Calculated properties

At the DFT-PBEsol level, Rb2KAg3Sb2 [R-3m] shows a calculated band gap of 1.2 eV.
At the hybrid DFT (HSE06) level, pyrochlore Mo₂Y₂O₇ ((001) biaxial strain, ε = +1%) shows a calculated band gap of 0.0 eV.